Simulation summary

According to r2SCAN, Ga<sub>2</sub>ZnV (I-4m2) has a density of states within about 0.2 eV of the Fermi energy of 0.449 states/eV per atom and a Fermi velocity averaged over the Fermi surface of 4.082 10⁵ m/s. At the r2SCAN+SOC level, Pb<sub>2</sub>Ge<sub>3</sub>C (P3m1) shows a calculated band gap E<sub>g</sub> of 0.00 eV. According to r2SCAN, Cu2ZnSiTe4 (Aem2) has an atomic volume of 26.8 Å^3/atom. At the LDA level, RhMnHfGe (F-43m) shows an enthalpy of formation of -0.53 eV/atom. According to HSE06, CuTlBrI (P3m1) has an enthalpy of formation of -0.63 eV/atom. According to r2SCAN, Zn<sub>2</sub>Sn<sub>3</sub>Te<sub>5</sub> (R-3m) (under an applied pressure of 6 GPa) has a density of states within about 0.2 eV of the Fermi energy of 0.183 states/eV per atom. At the r2SCAN level, Ni<sub>3</sub>CoSi<sub>8</sub> (Cmmm) (biaxially strained by +0.75% in the (010) plane) shows an atomic volume of 12.8 Å^3/atom. At the r2SCAN level, Sr3Mg2Bi4 (C2/m) shows an enthalpy of formation of -0.85 eV/atom. At the PBEsol+SOC level, CeAuOS (Cmme) (+1.8% shear strain between [010] and [001]) (remark: doubtful: the run may have ended in a false, metastable or unconverged electronic or spin state) shows a magnetic moment per atom of 0.21 μ_B/atom. At the HSE06 level, Zn<sub>6</sub>CdSe<sub>7</sub> (R3m) (biaxially strained by +0.75% in the (0001) plane) shows a calculated minimum vertical band gap of 1.913 eV, a hole eff. mass (directional harmonic avg.) of 0.447 m0, a strain energy of 0.977 meV atom⁻¹ and an average of the two in-plane principal stresses (tension taken as positive) of 0.866 GPa. At the r2SCAN level, CdLiKSe<sub>2</sub> (C2/m) shows an enthalpy of formation of -1.18 eV/atom. At the HSE06 level, Zr2Ni4ZnAl (P-3m1) shows an enthalpy of formation of -0.53 eV/atom.